With DFT-PBEsol, we obtain for Co diffusing along the (11-24)[1-100] STGB of hcp Ru (remark: the same calculation in r2SCAN missed its lab check) a migration barrier of the pair of substitutional Co and a vacancy on Ru sites (along [1-100]) of 2.21 eV, a migration barrier of the pair of substitutional Co and a vacancy on Ru sites (along [22-4-3]) of 1.70 eV, a migration barrier of the Co interstitial or interstitialcy (along [1-100]) of 2.34 eV and a migration barrier of the Co interstitial or interstitialcy (along [22-4-3]) of 2.16 eV.